DFT results

Task: estimate the r²SCAN result for Y2O2Te [Fddd].
Answer: hydrostatic pressure coefficient of the energy gap -11.1 meV/GPa, computed band gap volume deformation potential 1.21 eV, computed logarithmic volume derivative of the minimum direct bandgap 1.21 eV and bulk modulus B 109 GPa